{"compound": "1T-PtSe2", "space_group": "P-3m1", "system": "+1% uniaxial strain along [11-20]", "method": "HSE12s+SOC", "DOS near E_F (about ±0.2 eV) [states/eV per atom]": 0.090}
{"compound": "TaWRu4Ir2", "space_group": "C2/m", "method": "r2SCAN+SOC", "DOS near E_F (about ±0.2 eV) [states/eV per atom]": 0.776}
{"compound": "Ga2Al3ZnCa3", "space_group": "No. 189", "method": "TM", "DOS near E_F (about ±0.2 eV) [states/eV per atom]": 0.396}
{"compound": "Ag2ZnCa3", "space_group": "No. 123", "method": "HSE06", "DOS near E_F (about ±0.2 eV) [states/eV per atom]": 0.603}
{"compound": "Sc2SbBi", "space_group": "No. 194", "method": "r2SCAN+SOC", "DOS near E_F (about ±0.2 eV) [states/eV per atom]": 0.207}
{"compound": "MoCu6Al", "space_group": "P4/mmm", "system": "on the lattice of MoNi6Al", "method": "PBEsol", "DOS near E_F (about ±0.2 eV) [states/eV per atom]": 0.654}
{"compound": "AlNiRuTi", "space_group": "No. 216", "method": "PBEsol+SOC", "DOS near E_F (about ±0.2 eV) [states/eV per atom]": 0.740}
{"compound": "CuMgTe2", "space_group": "No. 38", "system": "in the MgAgTe2 lattice", "method": "WC", "DOS near E_F (about ±0.2 eV) [states/eV per atom]": 0.493, "average Fermi velocity [10⁵ m/s]": 4.459}
{"compound": "Al4AgNi2Ru", "space_group": "No. 123", "method": "PBEsol", "DOS near E_F (about ±0.2 eV) [states/eV per atom]": 0.477, "arithmetic mean of the Voigt and Reuss shear moduli [GPa]": 53.10, "E_Hill [GPa]": 143.9, "elastic stiffness c11 [GPa]": 274.0, "elastic stiffness c12 [GPa]": 73.40, "elastic stiffness c13 [GPa]": 150.7}
{"compound": "Ti2SiN", "space_group": "R3m", "method": "PBEsol+SOC", "DOS near E_F (about ±0.2 eV) [states/eV per atom]": 0.321, "average Fermi velocity [10⁵ m/s]": 5.315}
{"compound": "CrB-type YSi", "space_group": "Cmcm", "system": "+3% biaxial strain in the (100) plane", "method": "r2SCAN", "DOS near E_F (about ±0.2 eV) [states/eV per atom]": 0.534, "average Fermi velocity [10⁵ m/s]": 4.421, "strain energy E_s [meV atom⁻¹]": 21.77, "avg. in-plane stress (+ = tension) [GPa]": 4.968}
{"compound": "tetrapalladium sulfide", "space_group": "No. 114", "system": "+3.6% [100] uniaxial strain", "method": "HSE06", "DOS near E_F (about ±0.2 eV) [states/eV per atom]": 0.367, "strain energy E_s [meV atom⁻¹]": 6.136, "σ_uniaxial (tensile > 0) [GPa]": 3.696}